bare (100)-oriented germanium surface with asymmetric dimers in a primitive (2×2) pattern, C atom (in C4H10AlO; bonded to H, O and 2 C) of the adsorbed product of the step AlMe2(OiPr) → AlMe(OiPr)* + Me*, coverage = 0.78/nm2 / PBEsol ΔSCF on r2SCAN+rVV10 geometries (remark: its lab check passed, but had no case like this; the product may have lower forms; less sure, as electrons probably drifted into a level that the hole pulls down) / EB(C 1s) (adsorbate-free surface E_vac = 0, calibrated to one experimental line): 291.67 eV
the reaction HCO* → CO* + H* on Al/Cu-terminated θ-CuAl2(101) / harmonic transition-state theory on optB88-vdW//rev-vdW-DF2 (remark: the same calculation in rev-vdW-DF2 missed its lab check on barriers; the surface itself rearranges) / log10(kf/s⁻¹) at 200 °C: 3.5 / log10(kf/s⁻¹) at 300 °C: 5.5 / log10(kf/s⁻¹) at 400 °C: 7.0